When an O atom (bonded to 1 In, 1 Ga and 2 Zn; 2.57 Å from the defect) at an O vacancy with one H 3.6 Å away (charge -1; as H on metal; the missing O was bonded to 2 In and 1 Zn; the metals nearest to the vacant site are In at 1.6 Å, In at 2.1 Å, In at 2.2 Å, Zn at 2.6 Å and Zn at 3.1 Å) in amorphous multicomponent oxide with In, Ga and Zn cations in a mole ratio of 3:1:1 is calculated with DFT (r2SCAN) (remark: not checked against measurements; a learned potential made the glass; it may ionize in a larger cell; metals trap two of the electrons, and in HSE06 such forms are almost never as stable as charge +1; without the cell's charged background, about 0.2 eV higher per unit of positive charge; with the core hole its sign may differ), the initial-state O 1s core-level shift (CLS) from the mean O binding energy in the defect-free film is 0.18 eV and the initial-state O 1s core-level shift (CLS) from the same atom's binding energy in the pristine structure is 0.17 eV.

When an O atom (bonded to 1 In and 3 Zn; 2.99 Å from the defect) at an O vacancy holding one H (charge -1; as H on metal; the missing O was bonded to 1 In and 3 Zn; nearest metals Zn at 1.7 Å, Zn at 1.9 Å, In at 2.1 Å, Zn at 2.6 Å and Zn at 2.9 Å) in amorphous In-Zn oxide (In:Zn = 1:5) is calculated with DFT (r2SCAN) (remark: not checked against measurements; a learned potential made the glass; it may ionize in a larger cell; metals trap two of the electrons, and in HSE06 such forms are almost never as stable as charge +1; without the cell's charged background, about 0.2 eV higher per unit of positive charge; with the core hole its sign may differ), the initial-state O 1s core-level shift (CLS) from the mean O binding energy in the defect-free film is -0.07 eV and the initial-state O 1s core-level shift (CLS) from the same atom's binding energy in the pristine structure is -0.28 eV.

When an O atom (bonded to 2 Ga and 1 Zn; 3.08 Å from the defect) at an O vacancy (charge +2; the missing O was bonded to 3 Ga and 1 Zn; nearest metals Ga at 1.9 Å, Ga at 2.3 Å, Zn at 2.5 Å, Ga at 2.8 Å and Ga at 3.0 Å) in amorphous ternary oxide containing gallium and zinc in a mole ratio of 5 to 1 is calculated with DFT (r2SCAN) (remark: not checked against measurements; a learned potential made the glass; includes a lasting rearrangement of the glass; without the cell's charged background, about 0.2 eV higher per unit of positive charge; with the core hole its sign may differ), the initial-state O 1s core-level shift (CLS) from the mean O binding energy in the defect-free film is -0.56 eV and the initial-state O 1s core-level shift (CLS) from the same atom's binding energy in the pristine structure is -0.37 eV.

When an O atom (bonded to 2 In and 2 Zn; 3.84 Å from the defect) at an O vacancy (charge +2; the missing O was bonded to 2 In and 2 Zn; nearest metals Zn at 2.1 Å, In at 2.2 Å, In at 2.3 Å, Zn at 2.4 Å and Zn at 3.2 Å) in amorphous multicomponent oxide with In, Ga and Zn cations in a mole ratio of 5:1:6 is calculated with DFT (r2SCAN) (remark: not checked against measurements; a learned potential made the glass; without the cell's charged background, about 0.2 eV higher per unit of positive charge; with the core hole its sign may differ), the initial-state O 1s core-level shift (CLS) from the mean O binding energy in the defect-free film is -0.23 eV and the initial-state O 1s core-level shift (CLS) from the same atom's binding energy in the pristine structure is 0.05 eV.

We ran DFT (r2SCAN) on an O atom (bonded to 2 Ga and 2 Zn; 3.83 Å from the defect) at an O vacancy with one H 2.4 Å away (charge -1; as H on metal; the missing O was bonded to 1 Ga and 2 Zn; the metals nearest to the vacant site are Ga at 1.4 Å, Zn at 1.6 Å, Zn at 1.7 Å, Ga at 3.3 Å and Ga at 3.4 Å) in amorphous Ga-Zn oxide (Ga:Zn = 1:1) (remark: not checked against measurements; a learned potential made the glass; metals trap two of the electrons; without the cell's charged background, about 0.2 eV higher per unit of positive charge; with the core hole its sign may differ) and found that its initial-state O 1s core-level shift (CLS) from the mean O binding energy in the defect-free film is 0.11 eV and its initial-state O 1s core-level shift (CLS) from the same atom's binding energy in the pristine structure is -0.30 eV.

When an O atom (bonded to 1 In and 2 Zn; 2.86 Å from the defect) at interstitial H (charge +1; as a hydroxyl; nearest metals Zn at 2.4 Å, In at 2.7 Å, In at 2.7 Å, Zn at 2.9 Å and Zn at 3.0 Å) in amorphous In-Ga-Zn oxide (In:Ga:Zn = 2:1:3) is calculated with DFT (r2SCAN) (remark: not checked against measurements; a learned potential made the glass; without the cell's charged background, about 0.2 eV higher per unit of positive charge; with the core hole its sign may differ), the initial-state O 1s core-level shift (CLS) from the mean O binding energy in the defect-free film is -0.46 eV and the initial-state O 1s core-level shift (CLS) from the same atom's binding energy in the pristine structure is 0.11 eV.

When an O atom (bonded to 3 Ga; 2.69 Å from the defect) at interstitial H (charge -1; as a hydroxyl; nearest metals Ga at 2.2 Å, Ga at 2.3 Å, Ga at 2.3 Å, Ga at 2.6 Å and Ga at 2.7 Å) in amorphous ternary oxide containing indium and gallium in a mole ratio of 1 to 5 is calculated with DFT (r2SCAN) (remark: not checked against measurements; a learned potential made the glass; metals trap two of the electrons, and in HSE06 such forms are almost never as stable as charge +1; includes a lasting rearrangement of the glass; without the cell's charged background, about 0.2 eV higher per unit of positive charge; with the core hole its sign may differ), the initial-state O 1s core-level shift (CLS) from the mean O binding energy in the defect-free film is -0.39 eV and the initial-state O 1s core-level shift (CLS) from the same atom's binding energy in the pristine structure is -0.18 eV.

When an O atom (bonded to 2 Ga and 2 Zn; 3.01 Å from the defect) at an O vacancy (charge +2; the missing O was bonded to 1 In, 1 Ga and 1 Zn; nearest metals Ga at 2.0 Å, Zn at 2.3 Å, In at 2.8 Å, Ga at 3.1 Å and Zn at 3.1 Å) in amorphous multicomponent oxide with In, Ga and Zn cations in a mole ratio of 1:4:1 is calculated with DFT (r2SCAN) (remark: not checked against measurements; a learned potential made the glass; includes a lasting rearrangement of the glass; without the cell's charged background, about 0.2 eV higher per unit of positive charge; with the core hole its sign may differ), the initial-state O 1s core-level shift (CLS) from the mean O binding energy in the defect-free film is 0.51 eV and the initial-state O 1s core-level shift (CLS) from the same atom's binding energy in the pristine structure is 0.16 eV.

We ran DFT (r2SCAN) on an O atom (bonded to 3 Ga; 2.92 Å from the defect) at interstitial H (charge -1; as a hydroxyl; nearest metals Ga at 2.5 Å, Ga at 2.7 Å, Ga at 3.1 Å, Ga at 3.3 Å and Ga at 3.3 Å) in amorphous ternary oxide containing gallium and zinc in a mole ratio of 2 to 1 (remark: not checked against measurements; a learned potential made the glass; metals trap two of the electrons; includes a lasting rearrangement of the glass; without the cell's charged background, about 0.2 eV higher per unit of positive charge; with the core hole its sign may differ) and found that its initial-state O 1s core-level shift (CLS) from the mean O binding energy in the defect-free film is -0.25 eV and its initial-state O 1s core-level shift (CLS) from the same atom's binding energy in the pristine structure is -0.23 eV.

When an O atom (bonded to 3 In and 1 Zn; 2.98 Å from the defect) at an O vacancy (charge +2; the missing O was bonded to 2 In, 1 Ga and 1 Zn; nearest metals In at 2.4 Å, In at 2.5 Å, Ga at 2.6 Å, Zn at 2.9 Å and Zn at 3.0 Å) in amorphous In-Ga-Zn oxide (In:Ga:Zn = 3:2:1) is calculated with DFT (r2SCAN) (remark: not checked against measurements; a learned potential made the glass; without the cell's charged background, about 0.2 eV higher per unit of positive charge; with the core hole its sign may differ), the initial-state O 1s core-level shift (CLS) from the mean O binding energy in the defect-free film is -0.28 eV and the initial-state O 1s core-level shift (CLS) from the same atom's binding energy in the pristine structure is 0.17 eV.

We ran DFT (r2SCAN) on an O atom (bonded to 1 Ga and 3 Zn; 2.68 Å from the defect) at interstitial H (charge +1; as a hydroxyl; nearest metals Zn at 2.3 Å, Zn at 2.4 Å, Zn at 2.5 Å, Ga at 2.8 Å and Zn at 2.8 Å) in amorphous multicomponent oxide with In, Ga and Zn cations in a mole ratio of 1:3:6 (remark: not checked against measurements; a learned potential made the glass; without the cell's charged background, about 0.2 eV higher per unit of positive charge; with the core hole its sign may differ) and found that its initial-state O 1s core-level shift (CLS) from the mean O binding energy in the defect-free film is 0.35 eV and its initial-state O 1s core-level shift (CLS) from the same atom's binding energy in the pristine structure is 0.28 eV.

When an O atom (bonded to 2 In and 2 Zn; 2.75 Å from the defect) at interstitial H (charge -1; as H on metal; nearest metals Zn at 1.6 Å, Zn at 1.9 Å, In at 2.2 Å, Zn at 3.0 Å and In at 3.4 Å) in amorphous ternary oxide containing indium and zinc in a mole ratio of 1 to 2 is calculated with DFT (r2SCAN) (remark: not checked against measurements; a learned potential made the glass; usually not the lowest form at this charge; without the cell's charged background, about 0.2 eV higher per unit of positive charge; with the core hole its sign may differ), the initial-state O 1s core-level shift (CLS) from the mean O binding energy in the defect-free film is 0.14 eV and the initial-state O 1s core-level shift (CLS) from the same atom's binding energy in the pristine structure is -0.10 eV.

We ran DFT (r2SCAN) on an O atom (bonded to 3 Ga; 2.02 Å from the defect) at an O vacancy (charge 0; the missing O was bonded to 3 Ga; nearest metals Ga at 1.4 Å, Ga at 1.7 Å, Ga at 2.4 Å, Zn at 3.4 Å and Zn at 3.7 Å) in amorphous ternary oxide containing gallium and zinc in a mole ratio of 1 to 2 (remark: not checked against measurements; a learned potential made the glass; includes a lasting rearrangement of the glass; with the core hole its sign may differ) and found that its initial-state O 1s core-level shift (CLS) from the mean O binding energy in the defect-free film is 0.40 eV and its initial-state O 1s core-level shift (CLS) from the same atom's binding energy in the pristine structure is 0.26 eV.

When an O atom (neighbours Zn at 1.95 Å (which has 4 O), In at 2.07 Å (5 O), In at 2.13 Å (5 O); 3.56 Å from the defect) at an O vacancy (charge 0; the missing O was bonded to 1 In and 3 Zn; nearest metals In at 1.5 Å, Zn at 1.9 Å, Zn at 2.2 Å, Zn at 2.9 Å and Zn at 3.3 Å) in amorphous In-Zn oxide (In:Zn = 1:1) is calculated with DFT (r2SCAN) (remark: not checked against measurements; a learned potential made the glass; with the core hole its sign may differ), the initial-state O 1s core-level shift (CLS) from the mean O binding energy in the defect-free film is -0.41 eV and the initial-state O 1s core-level shift (CLS) from the same atom's binding energy in the pristine structure is -0.54 eV.

We ran DFT (r2SCAN) on an O atom (bonded to 1 Ga and 2 Zn; 2.73 Å from the defect) at interstitial H (charge -1; as H on metal; nearest metals Zn at 1.6 Å, Zn at 1.7 Å, Zn at 2.5 Å, Zn at 3.0 Å and Ga at 3.0 Å) in amorphous Ga-Zn oxide (Ga:Zn = 1:5) (remark: not checked against measurements; a learned potential made the glass; usually not the lowest form at this charge; includes a lasting rearrangement of the glass; without the cell's charged background, about 0.2 eV higher per unit of positive charge; with the core hole its sign may differ) and found that its initial-state O 1s core-level shift (CLS) from the mean O binding energy in the defect-free film is -0.13 eV and its initial-state O 1s core-level shift (CLS) from the same atom's binding energy in the pristine structure is -0.18 eV.

We ran DFT (r2SCAN) on an O atom (bonded to 4 In; 3.08 Å from the defect) at an O vacancy holding one H (charge +1; as H on metal; the missing O was bonded to 3 In and 1 Zn; nearest metals In at 1.8 Å, In at 2.0 Å, Zn at 2.2 Å, In at 2.4 Å and In at 3.4 Å) in amorphous ternary oxide containing indium and zinc in a mole ratio of 5 to 1 (remark: not checked against measurements; a learned potential made the glass; includes a lasting rearrangement of the glass; without the cell's charged background, about 0.2 eV higher per unit of positive charge; with the core hole its sign may differ) and found that its initial-state O 1s core-level shift (CLS) from the mean O binding energy in the defect-free film is 0.16 eV and its initial-state O 1s core-level shift (CLS) from the same atom's binding energy in the pristine structure is 0.21 eV.